[r2SCAN + SOC] PtTl2Br2Cl4 [I4/mmm]: VB spin splitting = 0.00 meV, valence-band spin-splitting coefficient α = 0.00 eV Å, spin splitting of the conduction band = 0.00 meV, conduction band spin splitting parameter α_c = 0.00 eV Å
[r2SCAN + SOC] C4H8N2O6U [C2/c]: VB spin splitting = 0.00 meV, valence-band spin-splitting coefficient α = 0.00 eV Å, spin splitting of the conduction band = 0.00 meV, conduction band spin splitting parameter α_c = 0.00 eV Å
[r2SCAN + SOC] Fr2Sb3 [Fmmm]: VB spin splitting = 0.00 meV, valence-band spin-splitting coefficient α = 0.00 eV Å, spin splitting of the conduction band = 0.00 meV, conduction band spin splitting parameter α_c = 0.00 eV Å
[r2SCAN + SOC] Rb2CaCe2Se6 [C2/m]: VB spin splitting = 0.00 meV, valence-band spin-splitting coefficient α = 0.00 eV Å, spin splitting of the conduction band = 0.00 meV, conduction band spin splitting parameter α_c = 0.00 eV Å
[r2SCAN + SOC] K3MgIn3Br8 [R-3m]: VB spin splitting = 0.00 meV, valence-band spin-splitting coefficient α = 0.00 eV Å, spin splitting of the conduction band = 0.00 meV, conduction band spin splitting parameter α_c = 0.00 eV Å
[r2SCAN + SOC] Cu2GeO3 [Cc]: VB spin splitting = 0.00 meV, valence-band spin-splitting coefficient α = 0.06 eV Å, spin splitting of the conduction band = 0.00 meV, conduction band spin splitting parameter α_c = 0.09 eV Å
[r2SCAN + SOC] ZrCaO3 [I4/mcm]: VB spin splitting = 0.00 meV, valence-band spin-splitting coefficient α = 0.00 eV Å, spin splitting of the conduction band = 0.00 meV, conduction band spin splitting parameter α_c = 0.00 eV Å
[r2SCAN + SOC] PbBaCs2Sb2 [Pmc21]: VB spin splitting = 180 meV, spin splitting of the conduction band = 92 meV
[r2SCAN + SOC] MoAgBrCl6 [P1]: VB spin splitting = 39 meV, valence-band spin-splitting coefficient α = 0.26 eV Å, spin splitting of the conduction band = 42 meV, conduction band spin splitting parameter α_c = 0.32 eV Å
[r2SCAN + SOC] BiAs3S6 [P21/m]: VB spin splitting = 0.00 meV, valence-band spin-splitting coefficient α = 0.00 eV Å, spin splitting of the conduction band = 0.00 meV, conduction band spin splitting parameter α_c = 0.00 eV Å
[r2SCAN + SOC] Pb2CaBaCl8 [Pmmm]: VB spin splitting = 0.00 meV, valence-band spin-splitting coefficient α = 0.00 eV Å, spin splitting of the conduction band = 0.00 meV, conduction band spin splitting parameter α_c = 0.00 eV Å
[r2SCAN + SOC] NaK3Rb2Br6 [C2/m]: VB spin splitting = 0.00 meV, valence-band spin-splitting coefficient α = 0.00 eV Å, spin splitting of the conduction band = 0.00 meV, conduction band spin splitting parameter α_c = 0.00 eV Å
[r2SCAN + SOC] C11H8N2 [P-1]: VB spin splitting = 0.00 meV, valence-band spin-splitting coefficient α = 0.00 eV Å, spin splitting of the conduction band = 0.00 meV, conduction band spin splitting parameter α_c = 0.00 eV Å
[r2SCAN + SOC] C9H11NO3S [P-1]: VB spin splitting = 0.00 meV, valence-band spin-splitting coefficient α = 0.00 eV Å, spin splitting of the conduction band = 0.00 meV, conduction band spin splitting parameter α_c = 0.00 eV Å
[r2SCAN + SOC] SrB2O4 [Cc]: VB spin splitting = 4 meV, spin splitting of the conduction band = 0.00 meV
[r2SCAN + SOC] AuP [Imma]: VB spin splitting = 0.00 meV, valence-band spin-splitting coefficient α = 0.00 eV Å, spin splitting of the conduction band = 0.00 meV, conduction band spin splitting parameter α_c = 0.00 eV Å
[r2SCAN + SOC] K4Se4H2 [C2/m]: VB spin splitting = 0.00 meV, valence-band spin-splitting coefficient α = 0.00 eV Å, spin splitting of the conduction band = 0.00 meV, conduction band spin splitting parameter α_c = 0.00 eV Å
[r2SCAN + SOC] C16H9NO6 [Pc]: VB spin splitting = 0.00 meV, spin splitting of the conduction band = 0.00 meV
[r2SCAN + SOC] InS [P63/mmc]: VB spin splitting = 0.00 meV, valence-band spin-splitting coefficient α = 0.00 eV Å, spin splitting of the conduction band = 0.00 meV, conduction band spin splitting parameter α_c = 0.00 eV Å
[r2SCAN + SOC] Rb6PbCl8 [R-3]: VB spin splitting = 0.00 meV, valence-band spin-splitting coefficient α = 0.00 eV Å, spin splitting of the conduction band = 0.00 meV, conduction band spin splitting parameter α_c = 0.00 eV Å
[r2SCAN + SOC] KAgO [I4/mmm]: VB spin splitting = 0.00 meV, valence-band spin-splitting coefficient α = 0.00 eV Å, spin splitting of the conduction band = 0.00 meV, conduction band spin splitting parameter α_c = 0.00 eV Å
[r2SCAN + SOC] Ga4CdSb4Se [R3m]: VB spin splitting = 0.00 meV, spin splitting of the conduction band = 0.00 meV
[r2SCAN + SOC] C20H26CdN4O12S2 [P-1]: VB spin splitting = 0.00 meV, valence-band spin-splitting coefficient α = 0.00 eV Å, spin splitting of the conduction band = 0.00 meV, conduction band spin splitting parameter α_c = 0.00 eV Å
[r2SCAN + SOC] MgP4 [P21/c]: VB spin splitting = 0.00 meV, valence-band spin-splitting coefficient α = 0.00 eV Å, spin splitting of the conduction band = 0.00 meV, conduction band spin splitting parameter α_c = 0.00 eV Å